## Ca5Au3 (I4/mcm)
DFT-r2SCAN results
remark: metallic, and in good metals electrons carry most of the heat
Pugh ratio (K/G): 2.66
longitudinal speed of sound: 3.24 km s⁻¹
speed of sound (transverse waves): 1.62 km s⁻¹
average sound speed v_avg: 1.82 km s⁻¹
Debye characteristic temperature: 179 K
minimum lattice thermal conductivity κ_min: 0.39 W/(m K)

## tetragonal ScNi5As (P4/mmm)
DFT-r2SCAN results
Im ε_inter at ħω = 0.5 eV: 19
Im ε_inter at ħω = 0.75 eV: 27
Im ε_inter at ħω = 1 eV: 36
Im ε_inter at ħω = 1.25 eV: 53
Im ε_inter at ħω = 1.5 eV: 47
Im ε_inter at ħω = 2 eV: 25

## orthorhombic HfTi4In (Cmmm)
DFT-r2SCAN results
average atomic basin volume of hafnium from Bader analysis: 21.2 Å³
average atomic basin volume of titanium from Bader analysis: 16.2 Å³
average atomic basin volume of indium from Bader analysis: 26.9 Å³

## hexagonal La10Si3Sb3 (P-62m)
DFT-r2SCAN results
La 5d electron count per atom (filled states): 2.1
normalized first moment of the occupied La 5d projected density of states about E_F: -1.71 eV
La 4f electron count per atom (filled states): 0.1
normalized first moment of the occupied La 4f projected density of states about E_F: -1.42 eV
Si 3p electron count per atom (filled states): 3.0
normalized first moment of the occupied Si 3p projected density of states about E_F: -1.54 eV

## tetragonal Y2CoNi3Ga4 (P-4m2)
DFT-r2SCAN results
average atomic basin volume of yttrium from Bader analysis: 15.3 Å³
average atomic basin volume of cobalt from Bader analysis: 15.3 Å³
average atomic basin volume of nickel from Bader analysis: 16.3 Å³
average atomic basin volume of gallium from Bader analysis: 16.4 Å³

## Tl2USe2S2 (Immm)
DFT-HSE06 results
calculated smallest direct band-gap energy E_g,dir: 0.96 eV
calculated SOC-corrected band gap: 0.46 eV
calculated smallest direct gap including spin–orbit coupling (SOC): 0.75 eV

## tetragonal Mn3Au5 (P4/mmm)
DFT-r2SCAN results
bulk elastic modulus: 129 GPa

## orthorhombic LaCu3Al2 (Cmmm)
DFT-r2SCAN results
volume-normalised absorption cross-section of a small spherical particle in water over 400–700 nm: 17 μm²/μm³
volume-normalised absorption cross-section of a small spherical particle in water over 700–1350 nm: 6.2 μm²/μm³